{"formula": "Hf3MnN4", "sg": "Pm-3m", "xc": "DFT (r2SCAN)", "density [g/cm³]": 11.80, "energy relative to competing phases [meV atom⁻¹]": 6, "atomization energy per atom [eV per atom]": 6.82, "total DOS at the Fermi energy [per eV per atom]": 0.16}
{"formula": "NbN", "sg": "P-6m2", "case": "partner: Zn(0001)", "xc": "r2SCAN+rVV10", "work of adhesion to Zn(0001) (r2SCAN+rVV10) [J m⁻²]": 2.57, "wetting ratio with the zinc (0001) surface calculated using r2SCAN with the rVV10 van der Waals correction": 2.16, "interface energy with Zn(0001) (r2SCAN+rVV10) [J m⁻²]": 1.71}
{"formula": "cubic TmAu(110)/cubic ZrN(100) interface", "xc": "r2SCAN+rVV10", "ideal work of separation (W_sep) [J m⁻²]": 1.83, "shortest interatomic distance across the interface [Å]": 2.35, "Φ(film) − Φ(substrate) [eV]": 1.45}
{"formula": "F-43m ZnS(100) on P-31m PbSb2O6(10-12)", "xc": "r2SCAN+rVV10", "ideal work of separation (W_sep) [J m⁻²]": 1.36, "shortest interatomic distance across the interface [Å]": 1.91, "potential step due to the interface dipole [eV]": -0.318}
{"formula": "TiTa2GeC2", "sg": "P63mc", "xc": "DFT (r2SCAN)", "mean atomic volume [Å³/atom]": 12.8}
{"formula": "hexagonal WS2(0001)/MoSi2-type OsAl2(001) interface", "xc": "r2SCAN+rVV10", "ideal work of separation (W_sep) [J m⁻²]": 0.875, "shortest interatomic distance across the interface [Å]": 2.45, "potential step due to the interface dipole [eV]": 1.22}
{"formula": "CaGeO3/CaTiO3 heterojunction on a (001) CaTiO3 substrate", "xc": "a dielectric-dependent hybrid+SOC", "remark": "this method failed a lab check: barrier for electrons", "ΔEc (second layer relative to the first layer) [eV]": 0.107}
{"formula": "a-HfSiO4/AlBa interface", "xc": "DFT (r2SCAN)", "remark": "a learned potential made the glass; this method failed a lab check: effective work function on HfO₂", "Φm,eff [eV]": 3.51}